* clean Co(0001) vs. amorphous HfO2 with 6.7 OH/nm², initial uptake of MoO2Cl2 after the inhibitor acetylacetone (enol) (100 Pa; a full layer wherever it stays), precursor pressure of 10 Pa: transition-state theory on r2SCAN+rVV10 (no better than guessing on published processes) (remark: this method missed its lab check on sticking probabilities; first steps on ideal surfaces, not a film's selectivity; one patch of a glass that a learned potential made; the limits are for a further step that takes 1 s or no time; this approach missed its lab check on selectivity; uptake on Co(0001) is rough; uptake on HfO2 is rough) lower limit of log10 of the uptake-rate ratio Co(0001)/HfO2 at 250 °C 0.7, lower limit of log10 of the uptake-rate ratio Co(0001)/HfO2 at 400 °C -2.3, maximum log10 ratio of uptake rates, Co(0001) over HfO2, at 250 °C (upper bound) 2.9, maximum log10 ratio of uptake rates, Co(0001) over HfO2, at 400 °C (upper bound) 2.4